First-principles data

| Crystal | Space group | Case | Functional | Distance from Be to its nearest atom (in the bulk, charge +1) [Å] | Löwdin charge of Be (in the bulk, charge +1) [e] | Hirshfeld moment of Be (in the bulk, charge +1) [μB] |
|---|---|---|---|---|---|---|
| Si | Fd-3m, #227 | interstitial Be at the perfect 60° dislocation, Burgers vector 1/2⟨110⟩, line along ⟨110⟩, glide plane (111), core structure: glide set, with a 5/7 ring and its core atoms paired along the line, one defect per 15.4 Å of line | r2SCAN meta-GGA | 2.29 | 1.52 | 0.21 |